Simulation summary

crystal & space group & system & theory & remark & formation enthalpy [eV atom⁻¹] \\
\hline
SnPbSb2O4Cl2 & Amm2 & - & DFT (r2SCAN) & doubtful: it includes the strain energy of another functional's geometry & -1.42 \\
rhombohedral BaBiO$_3$ & - & - & hybrid DFT (HSE06) & - & -1.78 \\
Hf2S3Te & C2/m & sheet, 1 layer & r²SCAN+D3(BJ) & - & -1.57 \\
C$_3$Hf$_2$V$_2$ & C2/m & - & hybrid DFT (HSE06) & doubtful: it includes the strain energy of another functional's geometry & -0.87 \\